Simulation summary

Al2NiFe (Fm-3m, #225) was studied in r²SCAN, where its magnetic moment equals 0.00 μ_B/atom.

RhMg6 (Cmcm, #63) was studied in r²SCAN, where its magnetic moment equals 0.00 μ_B/atom.

SnPO4 (C2/m) was studied in HSE06, where its magnetic moment equals 0.00 μ_B/atom.

Within r²SCAN, IrRu3Y2 (R-3m, #166) (remark: the magnetic order is undecided) is found to have a magnetic moment of 0.00 μ_B/atom.

CdSe (P63/mmc, #194) was studied in r2SCAN+rVV10, where its magnetic moment equals 0.00 μ_B/atom.

Within r²SCAN, AuTi2C (P-3m1, #164) is found to have a magnetic moment of 0.00 μ_B/atom.

GaScB (P-6m2, #187) was studied in r²SCAN, where its magnetic moment equals 0.00 μ_B/atom.

Ca46Sr24Na3P47 (P31m, #157) was studied in LAK, where its magnetic moment equals 0.00 μ_B/atom.